Simulation summary

| Crystal | Space group | System | Functional | Result |
|---|---|---|---|---|
| trigonal YCu<sub>2</sub>ScTe<sub>4</sub> | P3m1, trigonal | temperature: 300, bands: hse06, carriers: holes, doping: 19 | AMSET without the carriers' screening of phonons (r2SCAN's bands fitted to HSE06's, with spin-orbit coupling) | S (AMSET, p = 10¹⁹ cm⁻³, T = 300 K) 179 μV K⁻¹; p-type PF_max (AMSET, 300 K) 8.5 μW/(cm K²); maximum p-type power factor along the best axis at 300 K from AMSET 9.4 μW/(cm K²); AMSET p-type PF_best/PF_worst at 300 K and the optimal doping for the best axis 1.1; figure of merit zT at 300 K and optimal hole doping, using an assumed value of κ<sub>l</sub> 0.17 |
| rhombohedral indium sulfide (In<sub>2</sub>S<sub>3</sub>) | R-3c, rhombohedral | temperature: 300, bands: hse06, carriers: holes, doping: 19 | AMSET without the carriers' screening of phonons (r2SCAN's bands fitted to HSE06's, with spin-orbit coupling) | S (AMSET, p = 10¹⁹ cm⁻³, T = 300 K) 385 μV K⁻¹; p-type PF_max (AMSET, 300 K) 9.5 μW/(cm K²); maximum p-type power factor along the best axis at 300 K from AMSET 11.0 μW/(cm K²); AMSET p-type PF_best/PF_worst at 300 K and the optimal doping for the best axis 1.4; figure of merit zT at 300 K and optimal hole doping, using an assumed value of κ<sub>l</sub> 0.25 |
| tetragonal LaCdAsO | P4/nmm, tetragonal | temperature: 300, bands: hse06, carriers: holes, doping: 19 | AMSET without the carriers' screening of phonons (r2SCAN's bands fitted to HSE06's, with spin-orbit coupling) | S (AMSET, p = 10¹⁹ cm⁻³, T = 300 K) 208 μV K⁻¹; p-type PF_max (AMSET, 300 K) 4.3 μW/(cm K²); maximum p-type power factor along the best axis at 300 K from AMSET 6.1 μW/(cm K²); AMSET p-type PF_best/PF_worst at 300 K and the optimal doping for the best axis 7.8; figure of merit zT at 300 K and optimal hole doping, using an assumed value of κ<sub>l</sub> 0.10 |
| MgCd2O3 | P-3m1 | temperature: 300, bands: hse06, carriers: holes, doping: 19 | AMSET (r2SCAN's bands fitted to HSE06's, with spin-orbit coupling) | S (AMSET, p = 10¹⁹ cm⁻³, T = 300 K) 524 μV K⁻¹; p-type PF_max (AMSET, 300 K) 164.8 μW/(cm K²); maximum p-type power factor along the best axis at 300 K from AMSET 232.6 μW/(cm K²); AMSET p-type PF_best/PF_worst at 300 K and the optimal doping for the best axis 1.8; figure of merit zT at 300 K and optimal hole doping, using an assumed value of κ<sub>l</sub> 1.89 |
| tetragonal CdBeSe<sub>2</sub> | I-42d, tetragonal | temperature: 300, bands: hse06, carriers: holes, doping: 19 | AMSET without the carriers' screening of phonons (r2SCAN's bands fitted to HSE06's, with spin-orbit coupling) | S (AMSET, p = 10¹⁹ cm⁻³, T = 300 K) 270 μV K⁻¹; p-type PF_max (AMSET, 300 K) 5.4 μW/(cm K²); maximum p-type power factor along the best axis at 300 K from AMSET 5.7 μW/(cm K²); AMSET p-type PF_best/PF_worst at 300 K and the optimal doping for the best axis 1.2; figure of merit zT at 300 K and optimal hole doping, using an assumed value of κ<sub>l</sub> 0.13 |
| skippenite (Bi<sub>2</sub>TeSe<sub>2</sub>) | R-3m, rhombohedral | - | AMSET without the carriers' screening of phonons (r2SCAN's bands fitted to HSE06's, with spin-orbit coupling) | S (AMSET, p = 10¹⁹ cm⁻³, T = 300 K) 307 μV K⁻¹; Fröhlich scattering rate for holes in the pristine material at 300 K 83.6 per ps; polar optical phonon (POP) fraction of intrinsic hole scattering at 300 K 87 %; AMSET electrical conductivity at 300 K for a hole concentration of 10¹⁹ cm⁻³ 71 S/cm |
| alpha-potassium nitrate | - | temperature: 300, bands: hse06, carriers: holes, doping: 19 | AMSET without the carriers' screening of phonons (r2SCAN's bands fitted to HSE06's, with spin-orbit coupling) | S (AMSET, p = 10¹⁹ cm⁻³, T = 300 K) 545 μV K⁻¹; p-type PF_max (AMSET, 300 K) 0.7 μW/(cm K²); maximum p-type power factor along the best axis at 300 K from AMSET 1.3 μW/(cm K²); AMSET p-type PF_best/PF_worst at 300 K and the optimal doping for the best axis 5.8; figure of merit zT at 300 K and optimal hole doping, using an assumed value of κ<sub>l</sub> 0.02 |
| tetragonal Na<sub>5</sub>CuI<sub>4</sub> | I4/mmm, tetragonal | temperature: 300, bands: hse06, carriers: holes, doping: 19 | AMSET (r2SCAN's bands fitted to HSE06's, with spin-orbit coupling) | S (AMSET, p = 10¹⁹ cm⁻³, T = 300 K) 297 μV K⁻¹ |